Crystal  Space group  System  Theory  Remark  Result
lone Ge ad-atom directly on ZrN(100), with no layer in between  -  -  r2SCAN+rVV10  the program warned about an electronic state  adatom–N bond length (shortest) at the most stable site 1.99 angstrom; z_ad − z_top(clean) at the lowest-energy site 1.76 angstrom; net atomic charge from Bader analysis at the most stable site -0.60 e; absolute Hirshfeld spin moment of the adatom at its most stable site 0.00 μB
hexagonal La2O3(0001) surface, bare to begin with, after 3.3 O per nm² were each replaced by 2 Cl  -  reaction O(surface) + Cl2(g) → 2 Cl(surface) + 1/2 O2(g), 1.20 nm² surface cell  RPBE//r2SCAN+rVV10  not checked against measurements; a rebuilt layer, which a real surface needn't reach  mean energy change of the reaction on going from zero to this coverage -1.96 eV
protonolysis reaction ZrH2Cl2(g) + H2(g) → ZrH3Cl(g) + HCl(g)  -  -  CCSD(T)//ωB97X-D3(BJ)  the same calculation in ωB97M-V missed its lab check on transition metals' reaction enthalpies  molar reaction enthalpy Δ_rH at T = 298 K 211.4 kJ/mol
aminated (001)-oriented monoclinic HfO2 with surface densities of 3.8 nm⁻² for bridging NH2 and 3.8 nm⁻² for bridging OH  -  surface Hf atom (bonded to 5 O and N, and to F of the adsorbate; 1.3 Å below the adsorbate-free surface's top heavy atom) beside intact adsorbed SiF4, coverage 0.95 × 10¹⁴ cm⁻²  r2SCAN on r2SCAN+rVV10 geometries  the surface is metastable, as it has a lower form  Bader atomic charge q(Hf) in the electronic ground state 2.64 e; q_Bader(Hf) with the core hole (hole charge included) 2.78 e
addition reaction WOF4 + HBr → W(OH)BrF4 in the gas phase  -  -  transition-state theory with Eckart tunneling on r2SCAN-D4//ωB97X-D3(BJ)  not checked against measurements; may be far slower at low pressure  log₁₀ of the second-order rate constant (cm³ molecule⁻¹ s⁻¹) in the infinite-pressure limit at 100 °C -22.1; log₁₀ of the second-order rate constant (cm³ molecule⁻¹ s⁻¹) in the infinite-pressure limit at 200 °C -20.2; log₁₀ of the second-order rate constant (cm³ molecule⁻¹ s⁻¹) in the infinite-pressure limit at 300 °C -19.0; log₁₀ of the second-order rate constant (cm³ molecule⁻¹ s⁻¹) in the infinite-pressure limit at 400 °C -18.0
amorphous In-Ga-Zn oxide (In:Ga:Zn = 10:1:1)  -  O atom (bonded to 4 In; 3.03 Å from the defect) at interstitial H (charge +1; as a hydroxyl; nearest metals In at 2.6 Å, In at 2.6 Å, Zn at 2.7 Å, In at 2.8 Å and In at 3.3 Å)  r2SCAN  not checked against measurements; a learned potential made the glass; without the cell's charged background, about 0.2 eV higher per unit of positive charge; with the core hole its sign may differ  ΔE_B(O 1s, initial state) with respect to the pristine-film O average 0.04 eV; initial-state O 1s core-level shift (CLS) from the same atom's binding energy in the pristine structure 0.03 eV
isolated Fe adatom at the A-type step (square microfacet) of Pt(111)  -  -  PBEsol  -  step attachment energy at the ascending step edge, relative to the terrace (negative if bound to the step) -1.097 eV
non-polar orthorhombic (Pbcn) HfO2 with N on 1.56% of the anion sites and H on 1.56% of the anion sites  -  stress-free, Hf32O62NH cell  r2SCAN+rVV10  not checked against measurements  ΔE relative to the polar Pca2_1 phase 79.2 meV per formula unit
tetragonal indium aluminum phosphide InAlP2  P-4m2  La dopant on an In site (La_In)  DD-RSH-CAM  -  nearest-neighbour La–P distance, charge state 0 2.77 angstrom; lanthanum displacement from the lattice site in the 0 charge state 0.06 angstrom
cubic NiSi2 (nickel disilicide)  Fm-3m  CaF2 prototype, tensile axis ∥ [100], all other σ_ij = 0  RPBE  -  true tensile stress at 30% strain 18.7 GPa; true tensile stress at 32.5% strain 19.7 GPa; true tensile stress at 35% strain 20.6 GPa; true tensile stress at 37.5% strain 21.6 GPa
reaction MoH2Cp2* → MoHCp2* + H* on Si-terminated tetragonal MoSi2(112) precovered with 3.6 N(CH3)2 per nm²  -  surface cell area 1.65 nm²  optB88-vdW//rev-vdW-DF2  the same calculation in rev-vdW-DF2 missed its lab check on clean surfaces' barriers; any barrier to entering the layer is left out  transition-state energy relative to the gas-phase reactant 0.16 eV
bare MgO(100)  -  ligand transfer O* + WOF4 → O-WOF3* + F*, which hands F to a top Mg atom (originally bonded to 5 O), 1.41 nm² cell  rev-vdW-DF2//r2SCAN+rVV10  not checked against measurements; a higher saddle may lie on the way; the saddle may be that of another motion  activation energy from the adsorbed state 2.26 eV; energy of the TS referenced to the separated reactants -0.15 eV; reverse reaction barrier 0.05 eV
rutile SnO2  P42/mnm  Os on Sn's site, in its lowest form at each charge  DD-r2SCAN  not checked against measurements  relaxation volume (charge state +1, electron reservoir at the VBM) -4.3 Å^3; relaxation volume (charge state +1, electron reservoir at the CBM) 4.4 Å^3
NH2/NH-terminated β-Si3N4(0001) (6.0 NH2 nm⁻², 6.0 NH nm⁻²)  -  band of the rock of NH2 bonded to Si (the higher in wavenumber of 2 such; 2 modes per cell) at the reacting site after the step N-H* + MoCl5 → N-MoCl4* + HCl, cell area 1.5 nm²  r2SCAN+rVV10  not checked against measurements; other bonds also changed, which the equation doesn't show; the product may have lower forms  integrated IR absorption intensity per cell, polarised along the surface normal 32 km/mol
amorphous indium-zinc oxide (1:3 In:Zn)  -  O atom (bonded to 1 In and 3 Zn; 3.68 Å from the defect) at interstitial H (charge +1; as a hydroxyl; nearest metals Zn at 2.3 Å, Zn at 2.5 Å, In at 2.6 Å, In at 2.9 Å and Zn at 2.9 Å)  r2SCAN  such values missed their lab check; a learned potential made the glass; includes a lasting rearrangement of the glass  ¹⁷O NMR quadrupolar coupling parameter C_Q 3.52 MHz; electric-field-gradient (EFG) asymmetry η 0.81
Al(dmap)Cl2 adsorbed on Al/Cu-terminated θ-CuAl2(101)  -  dmap: 1-dimethylamino-2-propoxide  r2SCAN+rVV10//rev-vdW-DF2  the same calculation in rev-vdW-DF2 missed its lab check  E_ads (negative if bound) -1.95 eV; formation energy with respect to solid Al and gas-phase CH4, H2O, NH3, HCl and H2 -1.11 eV
adsorbate-free Ru(10-10) surface  -  ordered monolayer of the carboxylic acid C9H18O2 (R-COOH → RCOO* + ½ H2, R = octyl), surface density 3.49 molecules per nm², 2 in each cell  optB88-vdW on rev-vdW-DF2 geometries  this kind of calculation missed its lab check; such changes were mostly too negative; noisy by about 0.05 eV  WF shift vs. uncoated substrate -1.19 eV
amorphous multicomponent oxide with In, Ga and Zn cations in a mole ratio of 4:2:3  -  O atom (neighbours In at 2.11 Å (which has 5 O), In at 2.11 Å (5 O), In at 2.12 Å (5 O); 2.59 Å from the defect) at an O vacancy (charge +2; the missing O was bonded to 4 In; nearest metals In at 2.3 Å, In at 2.5 Å, In at 2.6 Å, Zn at 3.2 Å and In at 3.4 Å)  r2SCAN ΔSCF  not checked against measurements; a learned potential made the glass; without the cell's charged background, about 0.2 eV higher per unit of positive charge  O 1s core-level shift (CLS) from the mean O binding energy in the pristine film -0.22 eV
zinc-blende GaP  F-43m  Cd on Ga's site next to O on P's site, charge -1, spin 1/2, about C3v symmetry, nucleus: Ga with 1 O at 2.05 Å and 3 P at 2.38 to 2.40 Å, with the most spin, mean of 3 alike  PBEsol on HSE06 geometries  this charge is never the stable one; probably depends on the cell's size; the isotropic part lacks core polarization  isotropic hyperfine parameter a(⁶⁹Ga) 556 MHz; axial hyperfine coupling constant b of ⁶⁹Ga (with A∥ = a + 2b) 15.6 MHz
amorphous indium-gallium oxide (3:1 In:Ga)  -  In atom (bonded to 5 O; to 6 O without the defect; 2.45 Å from the defect) at an O vacancy (charge +2; the missing O was bonded to 3 In and 1 Ga; nearest metals In at 2.1 Å, Ga at 2.4 Å, In at 2.5 Å, In at 2.7 Å and Ga at 3.3 Å)  r2SCAN  not checked against measurements; a learned potential made the glass; without the cell's charged background, about 0.2 eV higher per unit of positive charge; with the core hole its sign may differ  ΔE_B(In 1s, initial state) with respect to the pristine-film In average 0.09 eV; initial-state In 1s core-level shift (CLS) from the same atom's binding energy in the pristine structure 0.32 eV
zinc-blende InP  F-43m  N on P's site next to a vacancy of P, charge 0, spin 1/2, about C1 symmetry, nucleus: In with 1 N at 2.23 Å and 3 P at 2.58 to 2.59 Å, 3.72 Å from the atom with the most spin  r2SCAN on HSE06 geometries  this charge is never the stable one; the isotropic part lacks core polarization; in a test radical the isotropic part was over 25% off the all-electron value  A_iso(¹¹⁵In) 193 MHz; ¹¹⁵In anisotropic HF coupling A_aniso (A∥ = A_iso + 2A_aniso) 8.42 MHz
interstitial oxygen near the interface of SiO2 on Si3N4  -  amorphous SiO2 layer, 3.0 Å away from interface 1, bonded to 2 silicon atom(s) when the charge is 0 and 2 when it is -2  r2SCAN  one site in one model; a metastable level in HSE06; not converged with the cell's size; its depth differs with its charge; the same calculation in HSE06 missed its lab check  -1/-2 trap level above the valence band edge of amorphous Si3N4 0.93 eV
AlN(10-10), with one NH2 on each top Al and one H on each top N  -  band of the rock of NH2 bonded to Al (the lower in wavenumber of 2 such; 2 modes per cell) at the reacting site after the step N-H* + HfCl4 → N-HfCl3* + HCl, 0.9 nm² cell  r2SCAN+rVV10  noisy force constants; the product may have lower forms; less sure, as it couples to atoms that were held  intensity-weighted mean harmonic frequency 682 cm⁻¹
F-43m GaSb host with selenium incorporated at 1.56% of the antimony lattice positions (2.7×10²⁰ cm⁻³)  -  without spin-orbit coupling, r2SCAN+rVV10 cell size and shape kept as before doping, periodically spaced neutral dopants  r2SCAN  the same calculation in HSE06 missed its lab check  calculated ΔE_g on doping (host-like band edges) -0.203 eV